formula  system  method  remark  atomic volume of the Ru solute (Voronoi) [Å³]
Ru substituting for Al at the coincidence interface of NiAl(110) with Si-terminated 3C-SiC(111)  most stable site, one solute atom per 1.16 nm², matched at 10:14 surface cells, rotated by 10.9°, SiC strained by 1.4% and -0.6%  DFT (r2SCAN)  an idealized interface, with no sites tried inside the SiC  13.7